{"formula": "centrosymmetric orthorhombic (Pbcn) Hf₀.₅Zr₀.₅O₂ with Y dopants on 6.25% and W dopants on 3.12% of the metal sites", "case": "stress-free, one quasi-random Zr15Hf14Y2WO64 cell", "xc": "r2SCAN+rVV10", "mean q_B(Y) [e]": 2.26, "mean q_B(Hf) [e]": 2.73, "mean q_B(Zr) [e]": 2.70, "mean q_B(W) [e]": 3.17, "mean q_B(O) [e]": -1.35}
{"formula": "antipolar orthorhombic (Pbca) Hf₀.₅Zr₀.₅O₂ co-doped with 9.38 cat.% Y and 9.38 cat.% V", "case": "stress-free, one quasi-random Hf13Zr13Y3V3O64 cell", "xc": "r2SCAN+rVV10", "mean q_B(Y) [e]": 2.25, "mean q_B(Hf) [e]": 2.72, "mean q_B(Zr) [e]": 2.69, "mean q_B(V) [e]": 2.34, "mean q_B(O) [e]": -1.31}
{"formula": "polar orthorhombic (Pca21) HfO2 with Y on 12.5% of the cation sites and compensating vacancies on 3.12% of the O sites", "case": "clamped to the polar phase's (001) plane at -2% biaxial strain, in its own lowest orientation, one quasi-random Hf28Y4O62 cell", "xc": "r2SCAN+rVV10", "mean q_B(Y) [e]": 2.25, "mean q_B(Hf) [e]": 2.72, "mean q_B(O) [e]": -1.37}